| crystal | symmetry | system | method | result |
|---|---|---|---|---|
| thallium oxide (Tl2O) | R-3m | uniaxially strained by -0.75% along [11-20] | LDA (VWN) | computed smallest direct gap 0.574 eV |
| Ba2GeO4 | P21/c | on the lattice of Sr2GeO4 | HSE06 | computed smallest direct gap 6.535 eV |
| cesium oxide (Cs2O) | R-3m | in the unit cell of Rb2O | PBEsol | computed smallest direct gap 1.924 eV |
| AlCa2BaO4F | I4/mcm | - | HSE06 | computed smallest direct gap 6.504 eV |
| rubidium scandium thallium selenide (RbSc2TlSe4) | P-6m2 | - | HSE12s | computed smallest direct gap 2.833 eV; hole mass (harmonic mean over directions) 0.609 m_e |
| Tl4Ag4S6TeSe | P1 | - | HSE06 | computed smallest direct gap 0.290 eV |
| barium lead telluride (BaPb2Te3) | P-3m1 | - | GLLB-SC | computed smallest direct gap 2.296 eV |
| barium lead titanium oxide (BaPbTi2O6) | Amm2 | - | r2SCAN | computed smallest direct gap 2.841 eV |